Calculated properties

Fe5Ni2 (No. 139), (105) slab
functional: r²SCAN
surface energy: 2.42 J/m2

TiNb4S8 (No. 194), (0001) slab
functional: r2SCAN+rVV10
surface energy: 0.99 J/m2